crystal	symmetry	system	functional	remark	result
ordered Hf0.25Zr0.25Ti0.5SSe	C2/m, monoclinic	-	rev-vdW-DF2	-	computed band gap 0.00 eV
(010) Ag4 Al1 Au1 surface	Cmmm, orthorhombic	12.5 Å film	r2SCAN meta-GGA	-	mean nearest-neighbour (NN) spacing 2.814 angstrom; film thickness (nucleus to nucleus) 10.47 angstrom; closest atom–atom distance 2.804 angstrom
Cu10 Sr1 Zr1	Pmmm, orthorhombic	neutral V(Cu) center (site 2 of 5), 24-atom cell, from the pure elements	PET-OMAD-S (machine-learned potential)	-	E_f 1.02 eV
(100) Cd3 S1 Se1 Te1 surface	Imm2, orthorhombic	6.5 Å film	WC	doubtful: it includes the strain energy of another functional's geometry	surface energy σ 0.34 J m⁻²